DFT results

PBEsol on HSE06 geometries run on rutile SnO2 in P42/mnm, Zn on Sn's site, charge +1, spin 3/2, about Cs symmetry, nucleus: Sn with 6 O at 2.03 to 2.07 Å, 4.71 Å from the atom with the most spin, mean of 2 alike (remark: a lower, rearranged state exists; not a gapped ground state in this method; the isotropic part lacks core polarization) finished: ¹¹⁹Sn isotropic hyperfine parameter = 18.1 MHz, anisotropic ¹¹⁹Sn hyperfine coupling constant b (A∥ = a + 2b) = -0.04 MHz